Compound & System & Theory & Remark & Result \\
\hline
interstitial H in non-crystalline Ga-Zn oxide of metal ratio Ga:Zn = 5:1 & structure 5, 174 atoms per cell & HSE06 + transition-state theory with r²SCAN prefactors & a learned potential made the glass; the activation energy is too high, to judge by measurements & lg(D / cm² s⁻¹) at 100 °C for q = +1 -17.4; lg(D / cm² s⁻¹) at 200 °C for q = +1 -14.1; lg(D / cm² s⁻¹) at 300 °C for q = +1 -12.0; lg(D / cm² s⁻¹) at 400 °C for q = +1 -10.5 \\
hydrogen interstitial defect in amorphous In-Ga-Zn oxide of metal composition In:Ga:Zn = 5:1:6 & sample-averaged value & HSE06 + transition-state theory with r²SCAN prefactors & a learned potential made the glass; the activation energy is too high, to judge by measurements & log₁₀ D_eff (cm² s⁻¹) at 100 °C, accounting for trapping in charge state -1, with the Fermi level at the conduction-band minimum -15.9; log₁₀ D_eff (cm² s⁻¹) at 200 °C, accounting for trapping in charge state -1, with the Fermi level at the conduction-band minimum -12.8; log₁₀ D_eff (cm² s⁻¹) at 300 °C, accounting for trapping in charge state -1, with the Fermi level at the conduction-band minimum -10.9; log₁₀ D_eff (cm² s⁻¹) at 400 °C, accounting for trapping in charge state -1, with the Fermi level at the conduction-band minimum -9.5 \\
hydrogen interstitial defect in amorphous In-Ga-Zn oxide of metal composition In:Ga:Zn = 1:4:1 & sample-averaged value & HSE06 + transition-state theory with r²SCAN prefactors & a learned potential made the glass; the activation energy is too high, to judge by measurements & log₁₀ D_eff (cm² s⁻¹) at 100 °C, accounting for trapping in charge state -1, with the Fermi level at the conduction-band minimum -20.1; log₁₀ D_eff (cm² s⁻¹) at 200 °C, accounting for trapping in charge state -1, with the Fermi level at the conduction-band minimum -16.1; log₁₀ D_eff (cm² s⁻¹) at 300 °C, accounting for trapping in charge state -1, with the Fermi level at the conduction-band minimum -13.6; log₁₀ D_eff (cm² s⁻¹) at 400 °C, accounting for trapping in charge state -1, with the Fermi level at the conduction-band minimum -11.8 \\
interstitial H in amorphous Ga-Zn oxide (Ga:Zn = 1:2) & 156-atom sample no. 1 & HSE06 + transition-state theory with r²SCAN prefactors & a learned potential made the glass; the activation energy is too high, to judge by measurements & log₁₀ D_eff (cm² s⁻¹) at 100 °C, accounting for trapping in charge state -1, with the Fermi level at the conduction-band minimum -18.0; log₁₀ D_eff (cm² s⁻¹) at 200 °C, accounting for trapping in charge state -1, with the Fermi level at the conduction-band minimum -14.6; log₁₀ D_eff (cm² s⁻¹) at 300 °C, accounting for trapping in charge state -1, with the Fermi level at the conduction-band minimum -12.4; log₁₀ D_eff (cm² s⁻¹) at 400 °C, accounting for trapping in charge state -1, with the Fermi level at the conduction-band minimum -10.9 \\
oxygen vacancy in amorphous indium–gallium–zinc oxide (In:Ga:Zn atomic ratio 4:2:3) & structure 6, 168 atoms per cell & DD-PBE0 + transition-state theory with r²SCAN prefactors & a learned potential made the glass; not checked against measurements; corrected for the glass's own relaxation & lg(D / cm² s⁻¹) at 100 °C for q = +2 -17.6; lg(D / cm² s⁻¹) at 200 °C for q = +2 -13.9; lg(D / cm² s⁻¹) at 300 °C for q = +2 -11.6; lg(D / cm² s⁻¹) at 400 °C for q = +2 -10.1 \\
interstitial H in amorphous In-Zn oxide (In:Zn = 5:1) & 174-atom sample no. 1 & DD-PBE0 + transition-state theory with r²SCAN prefactors & a learned potential made the glass; the activation energy is too high, to judge by measurements & lg(D / cm² s⁻¹) at 100 °C for q = +1 -17.1; lg(D / cm² s⁻¹) at 200 °C for q = +1 -14.0; lg(D / cm² s⁻¹) at 300 °C for q = +1 -12.0; lg(D / cm² s⁻¹) at 400 °C for q = +1 -10.6 \\
oxygen vacancy in amorphous indium–gallium–zinc oxide (In:Ga:Zn atomic ratio 3:1:1) & structure 2, 168 atoms per cell & HSE06 (relaxed in HSE06) + transition-state theory with r²SCAN prefactors & a learned potential made the glass; not checked against measurements & lg(D / cm² s⁻¹) at 100 °C for q = +2 -22.9; lg(D / cm² s⁻¹) at 200 °C for q = +2 -18.4; lg(D / cm² s⁻¹) at 300 °C for q = +2 -15.5; lg(D / cm² s⁻¹) at 400 °C for q = +2 -13.5 \\
an O vacancy in amorphous In-Zn oxide (In:Zn = 1:3) & 153-atom sample no. 1 & HISS + transition-state theory with r²SCAN prefactors & a learned potential made the glass; not checked against measurements & log₁₀ D_eff (cm² s⁻¹) at 100 °C, accounting for trapping in charge state 0, with the Fermi level at the conduction-band minimum -18.0; log₁₀ D_eff (cm² s⁻¹) at 200 °C, accounting for trapping in charge state 0, with the Fermi level at the conduction-band minimum -14.1; log₁₀ D_eff (cm² s⁻¹) at 300 °C, accounting for trapping in charge state 0, with the Fermi level at the conduction-band minimum -11.5; log₁₀ D_eff (cm² s⁻¹) at 400 °C, accounting for trapping in charge state 0, with the Fermi level at the conduction-band minimum -9.7 \\
oxygen vacancy in amorphous indium–gallium–zinc oxide (In:Ga:Zn atomic ratio 3:2:1) & structure 8, 174 atoms per cell & HISS + transition-state theory with r²SCAN prefactors & a learned potential made the glass; not checked against measurements & log₁₀ D_eff (cm² s⁻¹) at 100 °C, accounting for trapping in charge state 0, with the Fermi level at the conduction-band minimum -28.6; log₁₀ D_eff (cm² s⁻¹) at 200 °C, accounting for trapping in charge state 0, with the Fermi level at the conduction-band minimum -22.7; log₁₀ D_eff (cm² s⁻¹) at 300 °C, accounting for trapping in charge state 0, with the Fermi level at the conduction-band minimum -18.8; log₁₀ D_eff (cm² s⁻¹) at 400 °C, accounting for trapping in charge state 0, with the Fermi level at the conduction-band minimum -16.1 \\
hydrogen interstitial defect in amorphous In-Ga-Zn oxide of metal composition In:Ga:Zn = 5:1:3 & sample-averaged value & r²SCAN + transition-state theory & a learned potential made the glass; the activation energy is too high, to judge by measurements & log₁₀ D_eff (cm² s⁻¹) at 100 °C, accounting for trapping in charge state -1, with the Fermi level at the conduction-band minimum -19.4; log₁₀ D_eff (cm² s⁻¹) at 200 °C, accounting for trapping in charge state -1, with the Fermi level at the conduction-band minimum -15.6; log₁₀ D_eff (cm² s⁻¹) at 300 °C, accounting for trapping in charge state -1, with the Fermi level at the conduction-band minimum -13.1; log₁₀ D_eff (cm² s⁻¹) at 400 °C, accounting for trapping in charge state -1, with the Fermi level at the conduction-band minimum -11.3 \\
interstitial H in non-crystalline In-Zn oxide of metal ratio In:Zn = 1:5 & structure 3, 150 atoms per cell & HSE06 (relaxed in HSE06) + transition-state theory with r²SCAN prefactors & a learned potential made the glass; the activation energy is too high, to judge by measurements & lg(D / cm² s⁻¹) at 100 °C for q = +1 -16.7; lg(D / cm² s⁻¹) at 200 °C for q = +1 -13.3; lg(D / cm² s⁻¹) at 300 °C for q = +1 -11.2; lg(D / cm² s⁻¹) at 400 °C for q = +1 -9.8 \\
oxygen vacancy in amorphous indium–gallium–zinc oxide (In:Ga:Zn atomic ratio 2:1:1) & structure 3, 171 atoms per cell & DD-PBE0 + transition-state theory with r²SCAN prefactors & a learned potential made the glass; not checked against measurements & lg(D / cm² s⁻¹) at 100 °C for q = +2 -17.9; lg(D / cm² s⁻¹) at 200 °C for q = +2 -14.1; lg(D / cm² s⁻¹) at 300 °C for q = +2 -11.7; lg(D / cm² s⁻¹) at 400 °C for q = +2 -10.0 \\